First-principles data

r2SCAN run on wurtzite OZn (No. 186), V(O)-H(i) associate, net spin 1 μB at charge +2 and 0 μB at charge +1, in a metastable form at charge +1 (remark: one charge is never the lowest (negative U); the pair isn't bound at some charges; one charge would lose its carrier to a band; from an extrapolated curve; such values missed their lab check) finished: E(q = +2, R_eq of q = +1) − E(q = +2, R_eq of q = +2) = 0.76 eV, Huang–Rhys factor S for relaxation in charge state +2 from the geometry of charge state +1 = 51
r²SCAN ΔSCF on r²SCAN+rVV10 geometries run on NH2-terminated AlN(0001) with NH3 replacing NH2 on one in four of the top Al atoms, surface N atom (bonded to 2 H and Al, and to Ga of the adsorbate; accepting 2 H bonds from N, donating 2 H bonds to N; 0.1 Å above the adsorbate-free surface's top heavy atom) beside intact adsorbed GaMe3, coverage 1.00 per nm² (remark: its lab check passed, but had no case like this; the slab has an unscreened polarization field; the slab's own field lowers the top's lines by roughly 0.55 eV against the substrate's) finished: N 1s core ionization energy (relative to the vacuum level of the surface with no adsorbate, calibrated using one experimental peak) = 401.70 eV, N 1s relative binding energy (substrate line set to zero) = 1.00 eV, initial-state contribution to the substrate-referenced nitrogen 1s binding-energy shift = 0.47 eV
DD-r²SCAN run on diamond cubic Si, As(Si)-N(i) associate, in its lowest form at each charge (remark: the pair may not be bound) finished: algebraically smallest eigenvalue of P_ij, the elastic dipole tensor, in the +2 charge state with E_F at the valence-band edge (positive if the crystal expands) = -7.5 eV, median eigenvalue of P_ij for q = +2 and E_F = E_v (positive = lattice expansion) = 7.4 eV, largest principal value of the elastic dipole tensor in charge state +2 with the Fermi level at the VBM (positive for lattice expansion) = 15.4 eV
B2GP-PLYP-D3(BJ)//ωB97X-D3(BJ) run on gas-phase dissociation SiCl(NMe2) → Si(NMe2) + Cl (remark: not checked against measurements) finished: dissociation energy at 0 K = 4.45 eV
r2SCAN run on P substituting for Al at the Σ5 (310)[001] symmetric tilt grain boundary in RuAl with the CsCl structure, substituting for Al 2.0 Å from the boundary plane, one solute atom per 0.84 nm² (remark: not checked against measurements) finished: segregation energy E_seg (zero: solute substituting in bulk RuAl, negative: bound) = -0.19 eV
TASK run on V_N defect in the interface region of Si4O5N2 on Si(001), 0.6 Å into the Si from interface 1, at a site bonded to 3 Si (remark: one site in one model; the carrier is trapped on other atoms nearby; the same calculation in HSE06 missed its lab check) finished: Fermi energy relative to the Si VBM at which charge states 0 and -1 are equally stable = 0.20 eV
r²SCAN+rVV10 with HSE06 band edges run on AlSb (No. 216), Mo(i) (remark: a lower state may be missing; such peaks were too low in GaN) finished: luminescence peak if a centre of charge +1 captures an electron radiatively = 1.05 eV
r²SCAN + T-matrix and Boltzmann transport run on ZB InP, O(P), neutral, 1 unpaired electron, 1e20 defects/cm³ (remark: this method missed its lab check; leaves out scattering by the defect's spin or reorientation) finished: average phonon-defect scattering rate at 0.5 THz due to force-constant changes only = 0.016 ns⁻¹, average phonon-defect scattering rate at 1 THz due to force-constant changes only = 0.45 ns⁻¹, average phonon-defect scattering rate at 1.5 THz due to force-constant changes only = 4.3 ns⁻¹, average phonon-defect scattering rate at 2 THz due to force-constant changes only = 27 ns⁻¹, average phonon-defect scattering rate at 3 THz due to force-constant changes only = 13 ns⁻¹
transition-state theory on optB88-vdW//r²SCAN+rVV10 run on bare Cu(111), reaction Ru(tmm)(CO)3 → Ru(tmm)(CO)2* + CO* (Ru(tmm)(CO)3 = tricarbonyl(trimethylenemethane)ruthenium) at a full inhibitor layer of acetylacetone (enol) (bound by Hacac → C5H7O2* + ½ H2; 2.7 per nm²), less one molecule per cell,, 1.48 nm² cell, gas at 10 Pa (remark: not checked against measurements; an unconfirmed saddle; the inhibitors move aside, over an unknown barrier; the product can fall back, so it assumes a further step that takes 1 s; with estimated vibrations) finished: lg(r_net / s⁻¹) per site, competing pathways excluded, T = 150 °C = -0.9, lg(r_net / s⁻¹) per site, competing pathways excluded, T = 250 °C = -3.2, lg(r_net / s⁻¹) per site, competing pathways excluded, T = 350 °C = -4.8
DD-PBE0 run on interstitial oxygen in amorphous indium zinc oxide (In:Zn = 1:2), at a site where it rests at charge 0 as a peroxide ion, with O bonded to Zn at 1.99 Å, In at 2.13 Å, Zn at 2.45 Å, and O bonded to Zn at 2.08 Å, In at 2.30 Å, In at 2.31 Å, Fermi level at the conduction band minimum, against ½O2 (remark: a learned potential made the glass; not checked against measurements, and a related check on crystals missed; one site in one model) finished: defect formation energy E^f[X^q] for q = 0 = 0.82 eV
CCSD(T)//ωB97X-D3(BJ) run on gas-phase dissociation InH3(OMe2) → InH2(OMe2) + H (remark: not checked against measurements) finished: dissociation energy at 0 K = 3.15 eV
r²SCAN+rVV10 run on Si40O40N18C10H14 model of amorphous SiOCN with 11 at.% hydrogen, one H2 molecule, at one cell's bottleneck, in a ring of 8 Si, 1 C, 2 N and 5 O atoms, centred 2.15 Å from the nearest atom of the undisturbed glass, closest contact H to H 2.09 Å (remark: not checked against measurements; the glass is a bond-switching model; the top is approximate, as no saddle converged) finished: permeation barrier (highest point on the lowest-barrier path through the glass, relative to the free gas) = 0.06 eV, energy barrier for diffusion along the easiest path through the glass (highest point minus lowest-energy site) = 0.19 eV, change in the permeation barrier due to zero-point motion = 0.09 eV
ωB97M-V//ωB97X-D3(BJ) run on gas-phase dissociation SnMe3Br⁻ → SnMe3 + Br⁻ (remark: not checked against measurements) finished: ΔE of dissociation at 0 K = 0.74 eV
r²SCAN+rVV10 run on Ru(0001)-p(2×2)-O (θ = 1/4, hcp sites), surface Ru atom (bonded to O and 9 Ru, and to C of the adsorbate; 1.1 Å below the adsorbate-free surface's top heavy atom) beside intact adsorbed butanal, coverage 0.99 per nm² finished: d(Ru–O) = 2.04 angstrom, shortest Ru-Ru bond distance = 2.62 angstrom, max. Ru-Ru bond distance = 2.82 angstrom, Ru–C(ads) bond length = 2.14 angstrom
rev-vdW-DF2 run on MoO(ads) on Mo(110) finished: minimum Mo(ads)-Mo(surf) bond distance = 2.40 angstrom, shortest O-Mo distance (adsorbate O, surface Mo) = 2.12 angstrom, length of the Mo–O bond in the adsorbed state = 2.17 angstrom
transition-state theory on optB88-vdW//r²SCAN+rVV10 run on W (110), bare, reaction Zr(NMe2)4 → Zr(NMe2)3* + NMe2* (Zr(NMe2)4 = tetrakis(dimethylamido)zirconium), 1.13 nm² cell, gas at 10 Pa (remark: r2SCAN+rVV10 missed its lab check on sticking probabilities; a higher saddle may lie on the way; crowded by its periodic images; with estimated vibrations) finished: log10 of the first-order rate constant for reaction of the adsorbed species, in s⁻¹, at 250 °C = 9.7
PBEsol on HSE06 geometries run on low quartz (O2Si), N(O)-H(i) associate, charge -1, spin 1/2, about C1 symmetry, nucleus: Si with 4 O at 1.59 to 1.62 Å, 3.85 Å from the atom with the most spin (remark: this charge is never the stable one; the isotropic part lacks core polarization) finished: ²⁹Si a_iso = -62.9 MHz, axial spin-dipolar term b of the ²⁹Si A-tensor (A∥ = a_iso + 2b) = -1.86 MHz
r²SCAN with HSE06 band edges + a hydrogenic model with r²SCAN's band mass run on CuAu-ordered AlAs2Ga (No. 115), Li(i), an ordered alloy (remark: a lower state may be missing) finished: donor level (0/1+) above E_v = 1.83 eV, donor ionization energy (0/1+) = 0.02 eV
ωB97M(2) with measured sublimation enthalpies run on reaction Rh(C2H4)2Cp(g) + 49/2 H2O2(g) → Rh(s) + 9 CO2(g) + 31 H2O(g) (remark: the same calculation in ωB97M-V missed its lab check) finished: reaction enthalpy at 298 K = -82.17 eV
HSE06 run on β-Ga2O3, N(O)-V(Ga) associate, charge +3, spin 1/2, on the Ga site with 4 O at a mean 1.84 Å and the O site with 3 Ga at a mean 1.91 Å, about Cs symmetry, nucleus: Ga with 5 O at 1.89 to 2.05 Å, 3.52 Å from the atom with the most spin, mean of 2 alike (remark: the isotropic part lacks core polarization) finished: gallium-69 contact hyperfine constant = 7.59 MHz, dipolar hyperfine coupling T(⁶⁹Ga) (A∥ = A_iso + 2T) = 1.39 MHz
B2GP-PLYP-D3(BJ)//ωB97X-D3(BJ) run on the gas-phase dissociative ionization e⁻ + MoO2Cl(NMe2) → MoO2(NMe2)⁺ + Cl + 2 e⁻ (remark: not checked against measurements) finished: thermodynamic threshold energy at 0 K = 12.17 eV
ωB97M-V//ωB97X-D3(BJ) run on gas-phase dissociation ZnCl(NMe2)⁺ → Zn(NMe2) + Cl⁺ (remark: not checked against measurements) finished: ΔE of dissociation at 0 K = 9.70 eV
LAK on r²SCAN geometries run on amorphous 4:2:3 indium-gallium-zinc oxide, In atom (bonded to 6 O at 2.10 to 2.32 Å) (the lower in coupling of 2 such), defect-free, quenched sample 5 (remark: such values missed their lab check, which had only other elements; a learned potential made the glass) finished: QCC C_Q for In-115 = -193 MHz
HSE06-D3(BJ)//r²SCAN+rVV10 run on HfF4 in the amorphous phase, reaction Hf* + 4 F* + 3 SiI4(g) → Hf vacancy + HfFI3(g) + 3 SiFI3(g) at a top Hf atom (originally bonded to 6 F), 1.39 nm² cell (remark: r2SCAN+rVV10 missed its lab check on which materials etch; one site of one small amorphous model) finished: overall reaction energy, normalized per atom removed = 2.25 eV